Simulation summary

Task: estimate the PET-OMAD-S (machine-learned potential) result for Al3AuRu2 (space group Cmmm).
Answer: lowest Γ-point phonon frequency excluding acoustic modes (imaginary reported as negative) 111.1 cm^-1

Q: What does r²SCAN give for Ge4SSe2Te (space group C2/m)?
A: The lowest Γ-point phonon frequency excluding acoustic modes (imaginary reported as negative) is -143.1 cm^-1.